DFT results

According to HSE06, tetragonal InGaP2(100) [zincblende (110)] grown on tetragonal Si3Ge(112) [diamond structure (110)], fit 2 (remark: not checked against measurements) has a band offset VBM(InGaP2) − VBM(Si3Ge) of -0.45 eV and a band offset CBM(InGaP2) − CBM(Si3Ge) of 0.50 eV.
At the r2SCAN with HSE06 band edges level, largely disordered HfRu on amorphous ZrO2 (remark: a learned potential made the glass; doubtful) shows a ΦBp of 4.139 eV.
According to r2SCAN with HSE06 band edges, crystalline Zr3ScC4 on amorphous HfO2 with 7 O/nm² between them (remark: a learned potential made the glass; doubtful) has a ΦBp of 3.876 eV.
At the r2SCAN with HSE06 band edges level, AuCu on AlAs(001) (remark: this method failed its lab check) shows a ΦBn of 1.02 eV and a ΦBp of 0.97 eV.
According to r2SCAN+rVV10 with HSE06 band edges, cubic LaH2(110)/SiO2(100) (P4_12_12) (remark: this method failed a lab check: a barrier's change between two metals on one substrate) has a ΦBn of 1.83 eV and a ΦBp of 5.73 eV.
At the r2SCAN+rVV10 level, the cubic TlBr(100)/PbFCl-type NdSF(001) interface shows a work of separation (WoS) of 0.29 J/m², a shortest nearest-neighbor distance across the interface of 3.61 Å and an interface dipole of -0.68 eV.
According to r2SCAN with HSE06 band edges, the TiSi2–Si(111) interface, with segregated H (remark: this method failed its lab check) has a ΦBn of 0.46 eV and a ΦBp of 0.66 eV.
At the r2SCAN+rVV10 level, the interface between Ir(001) and Ta2O5(100) shows a film–substrate separation of 1.66 Å.
At the dielectric-dependent PBE0 level, amorphous GaTbO3 on monolayer WSe2 (remark: a learned potential made the glass; this method failed its lab check; 4f levels left out) shows a calculated forbidden gap width of the dielectric of 5.194 eV.
At the r2SCAN+rVV10 with HSE06 band edges level, rhombohedral NaYS2(10-14) grown on cubic SiGe(110) shows a band offset VBM(NaYS2) − VBM(SiGe) of -2.55 eV and a band offset CBM(NaYS2) − CBM(SiGe) of -0.37 eV.
At the r2SCAN+rVV10 with HSE06 band edges level, P42/mnm RuO2(101) on P-3m1 La2O3(0001) (remark: this method failed a lab check: a barrier's change between two metals on one substrate) shows a ΦBn of 3.02 eV and a ΦBp of 2.26 eV.
At the r2SCAN+rVV10 level, the wurtzite-stannite Cu2ZnSiS4(010)/rhombohedral InSe(0001) interface shows a work of separation (WoS) of 0.26 J/m², a shortest nearest-neighbor distance across the interface of 3.45 Å and an interface dipole of -0.03 eV.
According to r2SCAN with HSE06 band edges, the Na–CdZnTe2(001) interface (remark: this method failed a lab check: a barrier's change between two contacts on one III–V crystal; this method failed a lab check: a barrier's change between two nitrides or other such compounds on Si or Ge) has a ΦBn of 0.07 eV and a ΦBp of 1.41 eV.
According to r2SCAN+rVV10 with HSE06 band edges, tetragonal CoPt(101)/rhombohedral CrBr3(0001) (remark: this method failed a lab check: a barrier's change between two metals on one substrate) has a ΦBn of 0.67 eV and a ΦBp of 2.33 eV.
At the r2SCAN+rVV10 with HSE06 band edges level, rhombohedral Ba3As2O8(01-12) grown on cubic InSb(110) shows a band offset VBM(Ba3As2O8) − VBM(InSb) of -3.34 eV and a band offset CBM(Ba3As2O8) − CBM(InSb) of 2.84 eV.
According to r2SCAN+rVV10 with HSE06 band edges, monolayer PbI2 on Bi(01-12) (remark: this method failed a lab check: a barrier's change between two contacts, against spectra) has a ΦBp of 2.659 eV.
According to r2SCAN+rVV10 with HSE06 band edges, orthorhombic CaAg(010)/tetragonal CuAlS2(110) (remark: this method failed a lab check: a barrier's change between two metals on one substrate) has a ΦBn of 1.23 eV and a ΦBp of 1.90 eV.
According to r2SCAN+rVV10 with HSE06 band edges, rhombohedral PtTe(0001)/monoclinic AlNbO4(001) (remark: this method failed a lab check: a barrier's change between two metals on one substrate) has a ΦBn of 1.67 eV and a ΦBp of 3.45 eV.
According to r2SCAN+rVV10 with HSE06 band edges, the interface between Rh(111) and corundum-structured Ga2O3(0001) has a ΦBn of 1.87 eV.
According to HSE06 with r2SCAN's spin-orbit shift, monolayer PtSeTe stacked on monolayer W0.5Mo0.5Se2 has a calculated band gap of W0.5Mo0.5Se2 of 1.759 eV and a calculated band gap of PtSeTe of 1.131 eV.
At the r2SCAN+rVV10 with HSE06 band edges level, monoclinic AlNbO4(001) grown on cubic SrF2(111) shows a band offset VBM(AlNbO4) − VBM(SrF2) of 1.82 eV and a band offset CBM(AlNbO4) − CBM(SrF2) of -2.13 eV.
At the r2SCAN+rVV10 level, the rock-salt ThP(100)/tetragonal ZrO2(001) interface (remark: this method failed a lab check: work of separation) shows a work of separation (WoS) of 1.11 J/m².
According to r2SCAN+rVV10 with HSE06 band edges, α-Ga(111)/rhombohedral RbNdS2(10-14) (remark: this method failed a lab check: a barrier's change between two metals on one substrate; 4f levels left out) has a ΦBn of 0.61 eV and a ΦBp of 2.46 eV.
At the r2SCAN+rVV10 with HSE06 band edges level, P63/mmc WB2(0001) on I-42d CaGeN2(101) (remark: this method failed a lab check: a barrier's change between two metals on one substrate) shows a ΦBn of 1.79 eV and a ΦBp of 2.22 eV.
At the HSE06 with spin–orbit coupling level, Si0.8125Ge0.1875/Si0.6875Ge0.3125 on Si0.75Ge0.25(001) shows a band offset CBM(Si0.6875Ge0.3125) − CBM(Si0.8125Ge0.1875) of 0.108 eV, a band offset VBM(Si0.8125Ge0.1875) − VBM(Si0.6875Ge0.3125) of -0.106 eV, a calculated band gap of Si0.8125Ge0.1875 of 1.007 eV and a calculated band gap of Si0.6875Ge0.3125 of 1.009 eV.
According to r2SCAN, LuTc on SiO2 (remark: a learned potential made the glass) has a gate electrode EWF of 3.436 eV, a vacuum work function of the separated metal slab of 2.892 eV and an ideal work of separation with unrelaxed surfaces of 2.910 J/m².
At the r2SCAN with HSE06 band edges level, the ScAs–Ge(111) interface (remark: this method failed its lab check) shows a ΦBn of 0.08 eV and a ΦBp of 0.57 eV.
According to r2SCAN+rVV10 with HSE06 band edges, the interface between Au(001) and AlN(11−20) has a ΦBn of 3.23 eV.
According to dielectric-dependent PBE0, Mg0.7La0.3O1.15 on top of GaN (remark: a learned potential made the glass) has a calculated forbidden gap width of the dielectric of 5.375 eV.
According to r2SCAN with HSE06 band edges, the V3B2–CdTe(110) interface (remark: this method failed its lab check) has a ΦBn of 0.06 eV and a ΦBp of 1.18 eV.
At the r2SCAN+rVV10 level, the hexagonal Ho(0001)/trigonal ZrSe2(0001) interface shows a shortest nearest-neighbor distance across the interface of 2.70 Å and an interface dipole of -1.93 eV.
According to r2SCAN+rVV10, P6/mmm SrAg5(11-21) on P-421c Pd4S(100) has a work of separation (WoS) of 2.78 J/m², a shortest nearest-neighbor distance across the interface of 2.67 Å and a contact potential difference of -1.35 eV.